crystal; case; functional; remark; result
bare monoclinic ZrO2(-111); "surface Zr atom (bonded to 6 O, and to C of the adsorbate; 1.4 Å below the adsorbate-free surface's top heavy atom) beside intact adsorbed GaMe3, coverage 0.75 per nm²"; PBEsol ΔSCF on r2SCAN+rVV10 geometries; "its lab check passed, but had no case like this; less sure for a transition metal in a compound"; ΔE_B(Zr 3d5/2) relative to the substrate line 0.16 eV
hydroxylated hexagonal La2O3(0001) (10.0 OH/nm²); "Zr atom (in C6H17N2OZr; bonded to 2 N and O, and to 2 O of the surface) of the adsorbed product of the step O-Zr(NEtMe)3* + H2O → O-Zr(NEtMe)2(OH)* + HNEtMe (earlier: Zr(NEtMe)4 binds at O-H and loses NEtMe as HNEtMe), coverage 0.83 per nm²"; r2SCAN ΔSCF on r2SCAN+rVV10 geometries; "not checked against measurements; one of several forms of this termination; the surface is metastable, as it has a lower form; the product may have lower forms; a little less sure, as it converged slowly; less sure for a transition metal in a compound"; "core-level Zr 3d5/2 binding-energy shift (relative to Zr bonded to 4 N in gaseous Zr(NEtMe)4) -0.73 eV; final-state (screening) part of the Zr 3d5/2 shift (relative to Zr bonded to 4 N in gaseous Zr(NEtMe)4) -0.56 eV"